Computed values

## trigonal Mn2Fe3Zn4 in P-3m1, no. 164, at 12 GPa
r²SCAN results
magnetic moment: 1.46 μB per atom

## FrKMnF5 in Pmmm
HSE results
magnetic moment: 0.00 μB per atom

## hexagonal Fe3ZnGe2 in P6/mmm, no. 191
GGA-PBEsol results
magnetic moment: 0.79 μB per atom

## tetragonal perovskite SrRuO3 in I4/mcm, no. 140, at 1.5 GPa
r²SCAN+rVV10 results
magnetic moment: 0.40 μB per atom
measured: SrRuO3 (orthorhombic perovskite, Pnma) at ambient pressure: saturation moment per atom = 0.28 μB

## tetragonal UNCl in P4/nmm, no. 129, +1% uniaxial strain parallel to [001]
GGA-PBEsol results
magnetic moment: 0.67 μB per atom

## MnAl in P4/mmm, spins up-up-down
r²SCAN results
magnetic moment: 0.37 μB per atom

## D019 WCo3 in P63/mmc, no. 194
r²SCAN results
magnetic moment: 0.43 μB per atom

## tetragonal MnFe2Ni in P4/mmm, no. 123
LDA results
remark: doubtful
magnetic moment: 0.60 μB per atom